Simulation summary

Q: What does PET-OMAD-S (machine-learned potential) give for wurtzite BN(11-20) (7.7 Å film)?
A: The surface energy is 2.48 J/m^2.

Q: What does GGA-PBEsol give for a neutral missing Ba atom in cubic perovskite BaNbO₃ [Pm-3m] (40-atom cell)?
A: The mean radial displacement of the defect's first coordination shell (positive outward) is 0.038 Å and the largest displacement of a host atom is 0.041 Å.